DFT results

According to PBE, CuAu-ordered GaP$_{0.5}$As$_{0.5}$ ((001) biaxial strain, ε = +0.5%) has a softest optical mode frequency at q = 0 (negative if unstable) of 89.48 1/cm.

At the SevenNet-l3i5 (machine-learned potential) level, Ni2PBr (R3m) (remark: doubtful: it relaxed to a cell whose proportions differ from the given one's by over 8%) shows a softest optical mode frequency at q = 0 (negative if unstable) of 22.99 1/cm.

According to PBE+D3, Cs2AuInBr6 (Fm-3m) (on the lattice of Cs2AgInBr6) has a softest optical mode frequency at q = 0 (negative if unstable) of 17.48 1/cm.

According to PBEsol, AsBrCd2 (#156) ((0001) plane strained biaxially by -0.5%) has a softest optical mode frequency at q = 0 (negative if unstable) of 31.21 1/cm.

At the PET-OMat-S (machine-learned potential) level, NbSiC2 (P3m1) shows a softest optical mode frequency at q = 0 (negative if unstable) of 40.79 1/cm.

At the MACE-MPA-0 (machine-learned potential) level, NbTaAl$_{2}$O$_{8}$ (Pnc2) shows a softest optical mode frequency at q = 0 (negative if unstable) of 82.64 1/cm.

At the PBE level, ordered Cd$_{0.5}$Zn$_{0.5}$S (R3m) shows a softest optical mode frequency at q = 0 (negative if unstable) of 54.42 1/cm.

According to r2SCAN, ScYN$_{2}$ (P4/mmm) has a softest optical mode frequency at q = 0 (negative if unstable) of -117.8 1/cm.

At the PBE level, KPb2PCl2 (P-6m2) shows a softest optical mode frequency at q = 0 (negative if unstable) of 37.32 1/cm.

According to PBE+D3(BJ), Cd4Te3Se (P-43m) (+3% biaxial strain in the (111) plane, other dimensions held) has a softest optical mode frequency at q = 0 (negative if unstable) of 35.98 1/cm.

According to SevenNet-l3i5 (machine-learned potential), Ni$_{2}$Pt (I4/mmm) (lattice fixed to that of FeNi$_{2}$) has a softest optical mode frequency at q = 0 (negative if unstable) of 127.5 1/cm.

According to PET-MAD-S 1.6 (machine-learned potential), Zn$_{5}$HgSeTe$_{5}$ (P3m1) has a softest optical mode frequency at q = 0 (negative if unstable) of 21.78 1/cm.